Within vdW-DF-cx, the (110) GaNiPdTi surface [F-43m] (4.2 Å film) is found to have a N(E) within ~0.2 eV of E_F of 1.042 states/eV per atom.
Within r2SCAN, a thin (100)-oriented layer of Ni3Ru4 (about 8 Å thick ({221} on the underlying cubic axes)) is found to have a N(E) within ~0.2 eV of E_F of 1.329 states/eV per atom.
The (100) surface of Zr5TiC6 [C2/m] (20.8 Å film) was studied in HSE06, where its N(E) within ~0.2 eV of E_F equals 0.097 states/eV per atom.
the (001) Bi4ScMg2Ba2 surface [C2/m] (21.6 Å film) was studied in r2SCAN, where its N(E) within ~0.2 eV of E_F equals 0.243 states/eV per atom.